Computed values

formula; theory; transition-state Al–Cl bond length for the bond being broken [Å]; ν_imag of the transition state (magnitude, slab frozen) [cm-1]; Q_ads^TS (Bader, net) [e]; ZPE difference between transition state and initial state [eV]
conversion of Al(N(CH3)2)Cl2(ad) to Al(N(CH3)2)Cl(ad) + Cl(ad) on the mixed Al/Ru termination of RuAl(110); rev-vdW-DF2; 2.34; 29; -0.04; 0.10